First-principles data

- amorphous InGaZnO4 of low density (4.75 g/cm³), In atom (with a share of the trapped electrons; neighbours O at 2.15, 2.22, 2.23 and 2.23 Å; nearest metal Ga at 2.71 Å; 5.23 Å from the defect) at an O vacancy holding one H (charge -1; as H on metal; the missing O was bonded to 2 Ga and 1 Zn; nearest metals Zn at 1.7 Å, Ga at 1.7 Å, Ga at 2.9 Å, Ga at 3.5 Å and In at 3.8 Å): r2SCAN (remark: such values missed their lab check, which had only other elements; a learned potential made the glass; metals trap two of the electrons, and in HSE06 such forms are almost never as stable as charge +1; the sign means little, as η is near 1) indium-115 quadrupolar coupling C_Q 118 MHz, electric field gradient asymmetry parameter 0.93